DFT results

Q: What does HSE06 on r²SCAN geometries give for a Zn atom (bonded to 4 O at 1.94 to 2.06 Å) (the lower in coupling of 2 such) in amorphous Ga-Zn mixed oxide with a molar Ga-to-Zn ratio of 1:5 (non-defective cell, melt-quench realization 3) (remark: such values missed their lab check; a learned potential made the glass)?
A: The C_Q(⁶⁷Zn) is -20.9 MHz.